According to r2SCAN meta-GGA, Ru7U4Ge6 in Im-3m has an on-site magnetic moment m_U of 1.87 μB. At the r2SCAN meta-GGA level, AmK3Si2O7 in Cmcm shows an on-site magnetic moment m_Am of 5.43 μB.